Computed values

Task: estimate the HSE06 hybrid DFT result for Bi incorporated on the Te sublattice in cubic ordered Mg0.75Cd0.25Te (No. 215) (an ordered alloy).
Answer: r_min(Bi–Cd), charge state q = 0 2.82 Å and magnitude of the Bi displacement from its lattice site for defect charge 0 0.18 Å